We ran r2SCAN on CoFe (Fd-3m) (remark: doubtful) and found that its density of states within about 0.4 eV of the Fermi level is 0.750 states/eV per atom. We ran optB88-vdW on ZrNbCN (P4mm) (P4mm order with 33% unlike pairs) and found that its density of states within about 0.4 eV of the Fermi level is 0.387 states/eV per atom. We ran LDA on Sr3CdIrO6 (R-3c) (+0.8% biaxial strain in the (0001) plane) (remark: doubtful) and found that its density of states within about 0.4 eV of the Fermi level is 0.365 states/eV per atom and its spin polarisation near the Fermi level is -28.87 %. We ran WC on ordered Hf0.25Ti0.75Si (P2_1/m) (+3% (001) biaxial strain, out-of-plane dimension fixed) and found that its density of states within about 0.4 eV of the Fermi level is 0.451 states/eV per atom. We ran r2SCAN on ordered Hf1.5Zr0.5N (Imma) and found that its density of states within about 0.4 eV of the Fermi level is 0.397 states/eV per atom. We ran PBE+D3(BJ) on ordered SnSe1.25Te0.75 (Cm) and found that its density of states within about 0.4 eV of the Fermi level is 0.296 states/eV per atom. We ran PBEsol on HfVO4 (I41md) and found that its density of states within about 0.4 eV of the Fermi level is 0.357 states/eV per atom, its spin polarisation near the Fermi level is 93.80 % and its largest spin moment on one atom is 0.990 μB. We ran LDA on WGeSi (Cm) and found that its density of states within about 0.4 eV of the Fermi level is 0.203 states/eV per atom. We ran PBE on NbO2 (C2/m) (+1.5% biaxial strain in the (001) plane) (remark: doubtful: the average over energy may be far from the value at the Fermi level itself, and can even change the other way) and found that its density of states within about 0.4 eV of the Fermi level is 0.318 states/eV per atom. We ran r2SCAN+rVV10 on cubic PdSe2 (relaxed from the Pbca structure) and found that its density of states within about 0.4 eV of the Fermi level is 0.538 states/eV per atom, its shear modulus (Hill average) is 18.63 GPa, its Young's modulus (Hill average) is 52.55 GPa, its elastic constant C11 is 110.9 GPa, its elastic constant C12 is 91.42 GPa and its elastic constant C44 is 28.69 GPa. When HfMo5CN5 (P3m1) (ε_biax = -3% in the (11-20) plane) is calculated with r2SCAN, the density of states within about 0.4 eV of the Fermi level is 0.386 states/eV per atom, the energy relative to the unstrained cell is 44.01 meV/atom and the mean in-plane stress, positive in tension is -23.39 GPa. We ran PBE on Pt3Ni5Si4 (P3m1) (ε_biax = +2.25% in the (10-10) plane) and found that its density of states within about 0.4 eV of the Fermi level is 0.415 states/eV per atom. When CdCoO2 (Pmmm) (lattice parameters set to CdMnO2 values) is calculated with PBE, the density of states within about 0.4 eV of the Fermi level is 0.695 states/eV per atom and the largest spin moment on one atom is 2.494 μB. When ordered NbW0.5Mo0.5O4 (Pmmm) is calculated with PBE, the density of states within about 0.4 eV of the Fermi level is 0.464 states/eV per atom. When W3SnS3Se5 (P3m1) is calculated with rSCAN, the density of states within about 0.4 eV of the Fermi level is 0.141 states/eV per atom. We ran PBEsol on CaCo2Zn9 (P6/mmm) (-2.4% biaxial strain in the (0001) plane) (remark: doubtful: the average over energy may be far from the value at the Fermi level itself, and can even change the other way) and found that its density of states within about 0.4 eV of the Fermi level is 0.529 states/eV per atom.